DFT results

| Crystal | System | Functional | Remark | Binding energy (positive if bound) relative to interstitial H 4.7 Å into the monoclinic HfO2 (Fermi level at the CBM of monoclinic HfO2) [eV] |
|---|---|---|---|---|
| V_O–H pair near the monoclinic HfO2(001)/amorphous SiO2 heterointerface | defect depth 1.5 Å from interface 1, host m-HfO2 | r²SCAN | one site in one model; the defect moves or rebonds away from this site; its rebonding leaves an atom further out short of a bond; includes a wider rearrangement of the stack; not checked against measurements | 0.63 |